Calculated properties

[r²SCAN+rVV10] orthorhombic potassium sodium telluride KNaTe (space group #62): E_form = -1.2 eV/atom
[HSE06] monoclinic aluminum niobate, neutral O-site vacancy (V_O): change in total supercell magnetisation on introducing a vacancy = 0.00 μ_B